First-principles data

cubic indium sesquioxide, nitrogen–vacancy complex (N(O)–v(In)), charge +1, spin 1/2, on the In site with 6 O at a mean 2.19 Å, about C1 symmetry, nucleus: In with 5 O at 2.08 to 2.22 Å, 3.43 Å from the atom with the most spin by HSE06 (remark: this charge is never the stable one; the isotropic part lacks core polarization) => smallest-magnitude principal value of the ¹¹⁵In hyperfine tensor 11.7 MHz, A(¹¹⁵In) principal value (second largest in magnitude) 11.8 MHz, ¹¹⁵In hyperfine A-tensor eigenvalue with the largest absolute value 15.3 MHz
amorphous oxide of Ga and Zn in the atomic ratio 1:1, O atom (bonded to 2 Ga and 1 Zn; 3.38 Å from the defect) at an O vacancy (charge +2; the missing O was bonded to 1 Ga and 3 Zn; nearest metals Ga at 2.1 Å, Zn at 2.2 Å, Zn at 2.3 Å, Zn at 2.4 Å and Zn at 3.7 Å) by LAK on r2SCAN geometries (remark: such values missed their lab check; a learned potential made the glass) => NQCC C_Q for ¹⁷O 4.70 MHz
Nb interstitial within a freestanding 2H-MoS₂ monolayer by HSE06 (remark: the same atoms are lower as another defect; such sites, shapes and spins missed their lab check) => net magnetic moment from spin at q = +2 3 μ_B, nearest-neighbour Nb–S distance in charge state +2 2.30 angstrom, Bader (QTAIM) charge of the Nb atom, q = +2 1.49 e, nearest-neighbour Nb–Mo distance in charge state +1 2.31 angstrom, Bader (QTAIM) charge of the Nb atom, q = +1 1.41 e, net magnetic moment from spin at q = 0 1 μ_B
SiMe3Cl adsorbed on GaAs(110), with one OH on each top Ga and one H on each top As, coverage 0.74 per nm², intact by r2SCAN+rVV10 (remark: the surface is metastable, as it has a lower form; at best metastable, as a reacted form is lower in r2SCAN+rVV10) => slab deformation energy 0.09 eV, distortion energy of the adsorbate, E_dist,ads 0.04 eV, interaction energy of adsorbate and substrate frozen in their adsorbed geometries -0.65 eV, nonlocal correlation contribution to the adsorption energy (dispersion) -0.29 eV
alpha-aluminium oxide, calcium–gallium complex (Ca(Al)–Ga(Al)), charge 0, spin 1/2, about C1 symmetry, nucleus: Al with 6 O at 1.84 to 1.95 Å, 1.95 Å from the atom with the most spin by HSE06 (remark: the isotropic part lacks core polarization) => isotropic hyperfine parameter a for ²⁷Al -11.7 MHz, b(²⁷Al) = (A∥ − A_iso)/2 2.19 MHz
reaction of OH⁻ with Si(OH)₃-C₆H₅ in water that breaks the Si-C bond (cluster model of an as-made or post-plasma low-k film), 3 further explicit waters, etchant at 1 mol/L, associative path by r2SCAN-D4/SMD//B3LYP-D4 (remark: this method missed its lab check; the change with temperature is unreliable; B3LYP-D4 and ωB97M-V disagree, so the saddle may be misplaced) => log10 of the per-bond transition state theory rate in s⁻¹ at 80 °C in 1 M etchant -5.0
ZrSi2 (Cmcm), Be migration by the vacancy mechanism, on Si's site, paired with a vacancy of Si, axes c < a < b by RPBE on r2SCAN geometries (remark: the same calculation in r2SCAN missed its lab check) => activation energy of diffusion at a fixed vacancy concentration 1.46 eV
one H atom captured in an O vacancy in a-InWZnO_x (In:W:Zn = 3:1:2) by DD-PBE0 (remark: a learned potential made the glass; not checked against measurements; leaves out levels buried in the valence band) => standard deviation over sites of the occupied Kohn-Sham defect level, charge -1 0.35 eV